{"compound": "RuSi", "space_group": "Pm-3m, cubic", "system": "uniaxial deformation normal to the (110) planes, Poisson effect suppressed", "method": "r²SCAN", "stiffness of the softest long-wavelength acoustic wave (at 6% tensile strain) [GPa]": 50.5}
{"compound": "AlAs", "space_group": "F-43m, cubic", "system": "under (111)[-1-12] shear, all other stress components relaxed", "method": "r²SCAN", "stiffness of the softest long-wavelength acoustic wave (at 21% shear strain) [GPa]": 7.3, "stiffness of the softest long-wavelength acoustic wave (at 28% shear strain) [GPa]": 0.6}
{"compound": "TaC", "space_group": "Fm-3m, cubic", "system": "under (110)[1-10] shear, all other stress components relaxed", "method": "r²SCAN", "remark": "past the first instability in r2SCAN", "stiffness of the softest long-wavelength acoustic wave (at 10.5% shear strain) [GPa]": 129.9, "stiffness of the softest long-wavelength acoustic wave (at 17.5% shear strain) [GPa]": 34.9}
{"compound": "NbAl3", "space_group": "I4/mmm", "system": "D022 structure, in tension along [001], other stresses relaxed", "method": "r²SCAN", "stiffness of the softest long-wavelength acoustic wave (at 12.5% tensile strain) [GPa]": 46.2, "stiffness of the softest long-wavelength acoustic wave (at 15% tensile strain) [GPa]": 38.2}
{"compound": "BAs", "space_group": "F-43m, cubic", "system": "constant hydrostatic P = −2 GPa, tension ∥ [111], other σ_ij relaxed, σ and ε referenced to the state under P alone", "method": "r²SCAN", "stiffness of the softest long-wavelength acoustic wave (at 12.5% tensile strain) [GPa]": 51.0}
{"compound": "ZrBaO3", "space_group": "Pm-3m, cubic", "system": "cubic perovskite, uniaxial tension along [111], lateral stresses relaxed", "method": "r²SCAN", "stiffness of the softest long-wavelength acoustic wave (at 5% tensile strain) [GPa]": 85.4}
{"compound": "CoAl", "space_group": "Pm-3m", "system": "under a constant hydrostatic pressure of 4 GPa, in tension along [100], other stresses relaxed, stress and strain counted from the hydrostatic state", "method": "r²SCAN", "remark": "run without spin, though a magnetic state lies lower at the highest stress; past the first instability in r2SCAN", "stiffness of the softest long-wavelength acoustic wave (at 27.5% tensile strain) [GPa]": 41.0, "stiffness of the softest long-wavelength acoustic wave (at 30% tensile strain) [GPa]": 34.7, "stiffness of the softest long-wavelength acoustic wave (at 35% tensile strain) [GPa]": 14.2, "stiffness of the softest long-wavelength acoustic wave (at 55% tensile strain) [GPa]": -46.7}
{"compound": "TiO2", "space_group": "P42/mnm, tetragonal", "system": "rutile type, shear system (110)[001], other stress components held at zero", "method": "r²SCAN", "remark": "past the first instability in r2SCAN", "stiffness of the softest long-wavelength acoustic wave (at 3.5% shear strain) [GPa]": 46.0, "stiffness of the softest long-wavelength acoustic wave (at 7% shear strain) [GPa]": 45.0, "stiffness of the softest long-wavelength acoustic wave (at 14% shear strain) [GPa]": 40.1, "stiffness of the softest long-wavelength acoustic wave (at 21% shear strain) [GPa]": 29.8}
{"compound": "InP", "space_group": "P63mc, hexagonal", "system": "wurtzite phase, under pure shear stress on the (10-10) plane in the [-12-10] direction", "method": "r²SCAN", "stiffness of the softest long-wavelength acoustic wave (at 24.5% shear strain) [GPa]": 7.0}
{"compound": "BP", "space_group": "F-43m, cubic", "system": "tensile loading in the [100] direction, uniaxial stress state", "method": "r²SCAN", "stiffness of the softest long-wavelength acoustic wave (at 20% tensile strain) [GPa]": 61.3, "stiffness of the softest long-wavelength acoustic wave (at 27.5% tensile strain) [GPa]": 21.9}
{"compound": "ZnS", "space_group": "F-43m, cubic", "system": "under (111)[11-2] shear, all other stress components relaxed", "method": "r²SCAN", "stiffness of the softest long-wavelength acoustic wave (at 49% shear strain) [GPa]": 4.3}
{"compound": "SnBaO3", "space_group": "Pm-3m, cubic", "system": "cubic perovskite, uniaxial tension along [100], lateral stresses relaxed", "method": "r²SCAN", "stiffness of the softest long-wavelength acoustic wave (at 5% tensile strain) [GPa]": 78.3}